First-principles data

| formula | space group | method | average electron effective mass [m₀] |
|---|---|---|---|
| tetragonal SrAl₂ZrO₆ | P4/mmm | DFT (r2SCAN) | 0.65 |